DFT results

r2SCAN with spin–orbit coupling + Boltzmann transport with a constant mean free path predicts that TaV2 Laves phase in Fd-3m (crystal structure from r2SCAN) (remark: not checked against measurements) has a transverse orbital magnetoresistance ratio averaged over three axes for field times mean free path of 100 T nm of 1.5 %, a transverse orbital magnetoresistance ratio averaged over three axes for field times mean free path of 1000 T nm of 37 %, a longitudinal orbital magnetoresistance Δρ/ρ at Bℓ = 100 T nm, averaged over three axes of 0.55 % and a longitudinal orbital magnetoresistance Δρ/ρ at Bℓ = 1000 T nm, averaged over three axes of 14 %.

optB88-vdW//rev-vdW-DF2 gives the bond scission of adsorbed CH3CC(O)CCHCHC that gives CH2CC(O)CCHCHC* and H* on iridium (111) (remark: the same calculation in rev-vdW-DF2 missed its lab check) an activation energy (Ea) relative to the adsorbed reactant state of 0.35 eV.

PBEsol predicts that non-polar orthorhombic HfO2 (space group Pbcn) co-doped with 3.12 cat.% In and 3.12 cat.% Nb (no applied stress, one SQS realization with cell contents Hf30InNbO64) (remark: not checked against measurements) has an energy above the polar orthorhombic phase (Pca2_1) of 53.7 meV per formula unit.

rev-vdW-DF2 gives the reaction SiHCl3* → SiHCl2* + Cl* on Si-terminated CoSi2(111) (remark: not checked against measurements) a reaction energy relative to isolated adsorbed species, without coadsorbate interactions of -0.77 eV.

r2SCAN predicts that a substitutional S impurity (S(Si)) in diamond cubic elemental silicon (ground-state structure at each charge state q) has a relaxation volume of the defect with charge +2, electron chemical potential at the VBM of 0.4 Å3, a charge-state +2 relaxation volume, Fermi level pinned to the conduction band edge of -5.3 Å3, a dE_f/dε_∥ ((001) biaxial strain, tension positive, charge state +2, EF = E_VBM) of -3 meV/% and a formation energy change per unit tensile strain under [110] uniaxial stress, q = +2, EF at the valence band maximum of -1 meV/%.

ωB97M-V/SMD//B3LYP-D4 with 12 explicit outer waters predicts that the uptake of one H2O molecule by [Si(C2H3O2)(OH)3](aq) yielding [Si(C2H3O2)(OH)4]⁻(aq) plus H⁺(aq) (ligand, in any protonation state: acetate) (remark: this method missed its lab check; the method's mean absolute error on like measurements is 1.6 log units) has a pKa value at 25 °C of 7.3 and a ΔG°_rxn(25 °C) of 41.7 kJ mol⁻¹.

HSE06 on r2SCAN geometries gives an O atom (neighbours In at 2.15 Å (which has 4 O), In at 2.17 Å (6 O), In at 2.17 Å (5 O), In at 2.22 Å (5 O); 3.5 Å from the defect) at an O vacancy (charge +1; the missing O was bonded to 2 In and 1 Zn; nearest metals Zn at 2.0 Å, In at 2.0 Å, In at 2.0 Å, In at 3.6 Å and Zn at 3.6 Å) in amorphous oxide of In and Zn in the atomic ratio 2:1 (remark: not checked against measurements; a learned potential made the glass; the structure isn't a minimum in HSE06; it may ionize in a larger cell; this form is never the stable one in HSE06) a Fermi contact coupling A_iso of ¹⁷O of -42.0 MHz, a principal ¹⁷O HFCC (smallest in magnitude) of -33.2 MHz, a ¹⁷O hyperfine tensor eigenvalue of second-largest magnitude of -33.4 MHz and an oxygen-17 principal hyperfine parameter A of largest magnitude of -59.4 MHz.

DD-RSH-CAM gives the N interstitial (N(i)) in C-type dysprosium(III) oxide a nearest-neighbour N–O distance, charge state +3 of 1.24 Å, a nearest-neighbour N–O distance, charge state +2 of 1.32 Å, a nearest-neighbour N–O distance, charge state 0 of 1.32 Å and a nearest-neighbour N–O distance, charge state -1 of 1.46 Å.

ωB97X-D3(BJ) predicts that gaseous MgCl(OH)⁺ (doublet, cation of: chloro(hydroxo)magnesium) has a charge on the Mg atom from Hirshfeld population analysis (HPA) of 1.08 e, a charge on the Cl atom from Hirshfeld population analysis (HPA) of -0.07 e, an OH group charge (Hirshfeld) of -0.01 e, a Mg Hirshfeld spin population of 0.00, a Cl Hirshfeld spin population of 0.42 and an OH ligand Hirshfeld spin population of 0.58.

LAK on r2SCAN geometries gives an O atom (bonded to 1 Ga and 3 Zn; 2.94 Å from the defect) at an O vacancy (charge 0; the missing O was bonded to 3 In and 1 Zn; nearest metals Zn at 1.6 Å, In at 2.0 Å, In at 2.3 Å, In at 2.5 Å and Zn at 3.0 Å) in amorphous InGaZnO4 (remark: such values missed their lab check; a learned potential made the glass) an electric quadrupole coupling constant C_Q of the O-17 nucleus of 2.11 MHz.

rev-vdW-DF2 on r2SCAN+rVV10 geometries predicts that a single CH4 molecule interacting with a perfect freestanding hexagonal SiO2 bilayer (remark: r2SCAN+rVV10 missed its lab check on the few such cases measured; partly strain, at r2SCAN+rVV10's lattice constant) has a permeation TS energy (gas-phase reference) of 1.91 eV, a ΔE‡ for passage through the sheet from the physisorption well of 2.02 eV and an energy barrier from the in-pore well to the highest point of the permeation path of 1.47 eV.

scalar-relativistic CCSD(T) gives the silicon–calcium neutral-atom pair in isolation (ΔE = E_pair − ΣE_atom, lowest electronic state identified) (remark: not checked against measurements) a pair interaction energy at an interatomic distance of 1 Å of 81.39 eV, a pair interaction energy at an interatomic distance of 1.1 Å of 52.87 eV, a pair interaction energy at an interatomic distance of 1.2 Å of 34.62 eV, a pair interaction energy at an interatomic distance of 1.3 Å of 23.06 eV, a pair interaction energy at an interatomic distance of 1.4 Å of 15.70 eV and a pair interaction energy at an interatomic distance of 1.5 Å of 10.93 eV.

r2SCAN gives an O atom (bonded to 1 In, 1 Ga and 1 Zn; 2.70 Å from the defect) at an O vacancy holding one H (charge -1; as H on metal; the missing O was bonded to 1 In, 1 Ga and 2 Zn; nearest metals Zn at 1.9 Å, Ga at 1.9 Å, In at 2.2 Å, Zn at 2.3 Å and Zn at 3.4 Å) in non-crystalline In–Ga–Zn oxide with [In]:[Ga]:[Zn] = 5:1:6 (remark: not checked against measurements; a learned potential made the glass; it may ionize in a larger cell; metals trap two of the electrons, and in HSE06 such forms are almost never as stable as charge +1; without the cell's charged background, about 0.2 eV higher per unit of positive charge; with the core hole its sign may differ) an O 1s binding energy shift in the initial-state approximation, relative to the O mean in the pristine film of -0.21 eV and a defect-induced initial-state shift in the O 1s binding energy of the same atom of -0.05 eV.

r2SCAN with HSE06 band edges predicts that Zr-site Y (Y(Zr)) in hafnium zirconate (HfZrO4) in P21 (chemically ordered alloy, growth conditions giving the lowest formation energy, Δμ(Y) = -8.3 eV, Δμ(Zr) = -9.04 eV with respect to elemental Y and Zr) (remark: not checked against measurements) has a formation energy at the VBM for charge state +1 of 1.27 eV, a formation energy at the VBM for charge state -1 of 2.60 eV and a formation energy (EF = Eg/2) of -0.25 eV.

optB88-vdW on rev-vdW-DF2 geometries gives an ordered monolayer of the phosphonic acid C11H25O3P (R-PO(OH)2 → RPO3H* + ½ H2, R = undecyl) on clean Ru(0001) single-crystal surface (molecular coverage 4.54 nm⁻², 2 per periodic cell) (remark: this kind of calculation missed its lab check; such changes were mostly too negative; noisy by about 0.05 eV) a work function shift ΔΦ on coating of -2.57 eV.

RPBE//PBE0-D3(BJ) gives the gas-phase reaction BH2OH → BHO + H2 (remark: the same calculation in ωB97M-V missed its lab check on main-group barriers) a ΔH‡(298 K), single step of 202.7 kJ mol⁻¹.

LDA predicts that lanthanum and niobium co-doped HfO2, monoclinic P21/c polymorph, 12.5% and 12.5% of cation sites respectively (no applied stress, one SQS realization with cell contents Hf24La4Nb4O64) (remark: not checked against measurements) has an energy above the polar orthorhombic phase (Pca2_1) of -0.2 meV per formula unit.

ωB97M-V//ωB97X-D3(BJ) gives gaseous Fe(CO)5 (name: pentacarbonyliron) a Fe 3d AO contribution to the ionized MO (vertical ionization) of 60 %, a C 2p AO contribution to the ionized MO (vertical ionization) of 19 %, an O 2p AO contribution to the ionized MO (vertical ionization) of 15 % and an rms radius of the orbital vacated by ionization without geometry relaxation of 1.5 Å.

rev-vdW-DF2 on r2SCAN+rVV10 geometries predicts that the reaction Si-N + HF → Si-F + H-N of one molecule with one Si-N bond in silicon-rich amorphous SiN:H network in which H makes up 13% of the atoms (Si52N56H16 cell) (lowest obtained in a survey of bonds of the same type) (remark: barely checked against measurements; the glass is a bond-switching model; probably about 0.2 eV too low, to judge by coupled cluster on molecules; the molecule may have easier ways to react; the attacked bond doesn't fully break) has a saddle-point energy (isolated molecule + pristine glass taken as zero) of -0.33 eV.

r2SCAN gives an O atom (neighbours Ga at 1.84 Å (which has 4 O), Ga at 1.87 Å (4 O), In at 2.16 Å (5 O); 2.34 Å from the defect) at interstitial H (charge 0; as H on metal; nearest metals Ga at 1.9 Å, Ga at 2.5 Å, In at 2.7 Å, Ga at 2.7 Å and In at 2.7 Å) in amorphous In-Ga oxide (In:Ga = 1:1) (remark: a learned potential made the glass; this form is never the stable one in HSE06) a local s spin magnetization inside the PAW sphere of 0.004 electrons and a p-electron spin moment of the atom within its PAW sphere of 0.055 electrons.

HSE06 predicts that a single Cl-for-O substitution in an amorphous oxide with cation composition In:Ga:Zn = 2:1:1 (at the oxygen site bound to zinc at 1.99 and 2.02 Å and to indium at 2.15 and 2.17 Å prior to defect formation) (remark: a learned potential made the glass; not checked against measurements; one site in one model) has an O vacancy filling energy relative to ½Cl2 (q = 0 empty, q = +1 filled, EF at the CBM, negative if exothermic) of -2.02 eV and an O vacancy filling energy relative to ½Cl2 (q = +2 empty, q = +1 filled, EF at the CBM, negative if exothermic) of -2.61 eV.

scalar-relativistic r2SCAN gives the bromine–ruthenium neutral-atom pair in isolation (μ < 0 if Ru is δ−, lowest-energy electronic solution found) a dipole moment at a separation of 2.2 Å of 3.34 D.

HSE06-D3(BJ)//r2SCAN+rVV10 predicts that the etch step Cl2(g) → Cl (held as an anion, near the surface but with no covalent bond to it) + Cl (on the site's own Si and its neighbour Ge), with the surface's Si-Ge parted (the first reaction of Cl2 near the Si-Ge back bond of (*Ge)(*GeCl)(*Si)SiCl) on 2×1-reconstructed Si0.5Ge0.5(100) surface, one Cl per dimer atom (1.22 nm² supercell) (remark: not checked against measurements; one random arrangement of the alloy) has a binding energy of the reactant on the surface before reaction (negative if bound) of -0.21 eV and a reaction energy ΔEr from the isolated reactants to the product of -0.04 eV.

DD-r2SCAN gives Na on Hf's site in monoclinic HfO2 in P21/c (net spin 1 μB at charge -2 and 0 μB at charge -3) (remark: one charge is never the lowest (negative U)) an E(-3/-2) - E_VBM of 1.86 eV and an E_CBM - E(-3/-2) of 4.72 eV.

DD-PBE0 on HSE06 geometries predicts that an O vacancy (V(O)) in rutile titanium(IV) oxide (charge 0, spin 1, about C1 symmetry, nucleus: Ti with 6 O at 2.00 to 2.03 Å, with the most spin) (remark: not checked against measurements) has an e²qQ/h of ⁴⁷Ti of 26.3 MHz.

harmonic transition-state theory on rev-vdW-DF2 predicts that Ni(CH2CHCH2)(CH2CCH2)(ads) → Ni(CH2CHCH2)(ads) + CH2CCH2(ads) on δ-Ni2Si(100) with Ni termination, axes b < a < c (remark: this method missed its lab check on barriers) has a log10 of the forward rate constant in s⁻¹ at 200 °C of 8.4, a log10 of the forward rate constant in s⁻¹ at 300 °C of 9.1, a log10 of the forward rate constant in s⁻¹ at 400 °C of 9.6 and a log10 of the site-normalized backward rate constant in s⁻¹ at unit coverages, 300 °C of 9.0.

r2SCAN predicts that a Ga atom (bonded to 4 O; 2.52 Å from the defect) at interstitial H (charge -1; as a hydroxyl; nearest metals Ga at 2.5 Å, Ga at 2.6 Å, Ga at 2.9 Å, Ga at 3.0 Å and Zn at 3.2 Å) in non-crystalline In–Ga–Zn oxide with [In]:[Ga]:[Zn] = 1:2:1 (remark: such values missed their lab check; a learned potential made the glass; metals trap two of the electrons, and in HSE06 such forms are almost never as stable as charge +1) has a C_Q(⁷¹Ga) of 16.9 MHz and a η (EFG) of 0.48.

ωB97M-V/C-PCM//B3LYP-D4 predicts that H3O⁺-mediated Si–N hydrolysis in the SiN_x cluster model Si(NH2)F2-NH2 in aqueous acid (+3 explicit H2O, 1 M etchant, associative route, 2nd alternative to the lowest route found) (remark: this method missed its lab check; ωB97M-V's Si-N barriers are far below those from measured etch rates) has a largest free energy barrier at 25 °C measured from the reactants or any preceding minimum of 65.4 kJ mol⁻¹.

r2SCAN-D4//PBE0-D3(BJ) gives the gas-phase reaction AsMe2(NCO) → AsMe2 + NCO (remark: not checked against measurements) a bond dissociation enthalpy, ΔH_298 of 327.6 kJ mol⁻¹.

r2SCAN on r2SCAN+rVV10 geometries gives reacted SiMe3F (split into C3H9Si (on Si) and F (on Si)) on bare NiSi(010), in the setting Pnma, whose b is the shortest axis (coverage 0.89 per nm²) (remark: the thin slab distorts; the surface is metastable, as it has a lower form; other products may be lower) an adsorbate-modified work function of 4.48 eV.

HSE06-D3(BJ)//r2SCAN+rVV10 gives the reaction Zn* + 2 F* + pyridine(g) → Zn vacancy + ZnF2(py)(g) (py = pyridine) at a top Zn atom (originally bonded to 5 F) on ZnF2(110) (1.65 nm² cell) (remark: not checked against measurements) an overall reaction energy, normalised to the number of atoms removed of 2.46 eV.

LAK on r2SCAN geometries gives La-doped In2O3 (Ia-3, 6.25% of In sites substituted, 1.9×10²¹ cm⁻³) (neutral dopants periodically arranged on sites of symmetry 2 with 6-fold oxygen coordination, undoped lattice constants from r2SCAN, SOC omitted) (remark: the same calculation in HSE06 missed its lab check; another form is close in energy, and other methods may prefer it; other states lie between the host-like edges) a calculated shift in bandgap energy from the undoped to the doped crystal (host-like band edges) of 0.290 eV.